DFT results

IrTeI [P-3m1] by r2SCAN+rVV10 → magnetic moment 0.00 μB per atom
TiFeGe [Pnma] by r2SCAN → magnetic moment 0.68 μB per atom
thallium barium niobium oxide TlBa2NbO6 [C2/m] by r2SCAN → magnetic moment 0.00 μB per atom
BiSb3S6 [Pmc21] by r2SCAN+D4 → magnetic moment 0.00 μB per atom
potassium nickel tantalum sulfide KNiTaS3 [Cmcm] by PBE → magnetic moment 0.00 μB per atom
Sr2TeI2 [R-3m] by r2SCAN+rVV10 → magnetic moment 0.00 μB per atom
CaP4O11 [P21/c] by r2SCAN+rVV10 → magnetic moment 0.00 μB per atom
lanthanum osmium carbide LaOsC2 [Amm2] by r2SCAN → magnetic moment 0.00 μB per atom
cerium rhodium boride CeRh3B [Pm-3m] by r2SCAN → magnetic moment 0.04 μB per atom
rubidium lutetium chloride Rb3LuCl6 [R-3] by PBE → magnetic moment 0.00 μB per atom
Cu5Ge2S7 [C2] by PBE → magnetic moment 0.00 μB per atom
copper tin arsenide CuSn2As2 [R-3m] by r2SCAN → magnetic moment 0.00 μB per atom
Mg2TeSe [Cmmm] by HSE06+D3 → magnetic moment 0.00 μB per atom
divanadium carbide [Pnma] by r2SCAN → magnetic moment 0.00 μB per atom
Nb4I13Br3 [P1] by r2SCAN+rVV10 → magnetic moment 0.00 μB per atom
beryllium titanium nitride Be4Ti4N7 [P-3m1] by r2SCAN → magnetic moment 0.00 μB per atom
nickel vanadium oxide NiVO3 [Cmcm] by r2SCAN → magnetic moment 0.00 μB per atom
Cs2Zn3N2S [P21/m] by r2SCAN → magnetic moment 0.00 μB per atom
intermetallic V2RuOs [Fm-3m] by r2SCAN → magnetic moment 0.39 μB per atom
K4CrAgAs2 [Imm2] by r2SCAN → magnetic moment 0.00 μB per atom
LaNi4Sb12 [Im-3] by r2SCAN → magnetic moment 0.00 μB per atom
sodium thallium telluride NaTlTe2 [I-42d] by r2SCAN+rVV10 → magnetic moment 0.00 μB per atom
baddeleyite-type niobium oxynitride [P21/c] by HSE06 → magnetic moment 0.00 μB per atom
sodium magnesium cobalt oxide Na2MgCo3O8 [C2/m] by r2SCAN+U (remark: the magnetic order is undecided) → magnetic moment 0.07 μB per atom
RbFe(CO3)2 [R-3m] by r2SCAN → magnetic moment 0.00 μB per atom
CoP3 [Im-3] by r2SCAN → magnetic moment 0.00 μB per atom
intermetallic Ti3PdPt2Sn3 [Imm2] by r2SCAN → magnetic moment 0.00 μB per atom
Fe(SCN)2 [C2/m] by r2SCAN+rVV10 → magnetic moment 0.00 μB per atom
A15 vanadium-gallium [Pm-3n] by PBEsol (remark: the magnetic order is undecided) → magnetic moment 0.07 μB per atom
lanthanum aluminum silicide LaAlSi [I-4m2] by r2SCAN → magnetic moment 0.00 μB per atom
Fe(OH)2F [C2221] by r2SCAN → magnetic moment 0.00 μB per atom
yttrium magnesium hafnium sulfide Y2MgHfS6 [P21/c] by r2SCAN → magnetic moment 0.00 μB per atom